DFT results

Formula  System  Method  Remark  Transition level above valence band of monolayer MoS2 (+1/0) [eV]
H at an interstitial site near the interface between the MoS2 monolayer and its amorphous HfO2 overlayer  0.3 Å into the monolayer MoS2 from interface 1, bonded to 1 O at charge +1, bonded to 1 Hf at charge -1  TASK  one site in one model; one charge is only metastable; the same calculation in HSE06 missed its lab check  3.90
O-Al2 dangling bond near the amorphous-Al2O3/monolayer-MoS2 heterointerface  1.2 Å into the amorphous Al2O3 from interface 1  HSE06+D3(BJ)  one site in one model; a metastable level; the defect moves or rebonds away from this site; includes a wider rearrangement of the stack; its depth differs with its charge; this method missed its lab check  1.23
S vacancy near the interface of amorphous SiO2 on one-layer MoS2  1.5 Å into the monolayer MoS2 from interface 2, at a site bonded to 3 Mo  r2SCAN+rVV10  one site in one model; one charge is only metastable; the defect moves or rebonds away from this site; not converged with the cell's size; the same calculation in HSE06 missed its lab check  -0.03